DFT results

r2SCAN+rVV10 predicts that a surface Si atom (bonded to 3 Ge, and to Si of the adsorbate; level with the adsorbate-free surface's top heavy atom) beside the adsorbed product of the step Si-H* + SiH2(NEt2)2 → Si-SiH2(NEt2)* + HNEt2 on H-terminated Si$_{0.5}$Ge$_{0.5}$(100)-(2×1) (one H per dimer atom) (surface concentration Γ = 0.82 nm⁻²) (remark: one random arrangement of the alloy; the product may have lower forms) has a smallest bond length d(Si–Ge) of 2.39 Å, a length of the longest silicon–germanium bond of 2.45 Å and a Si–Si bond distance to the adsorbed species of 2.36 Å.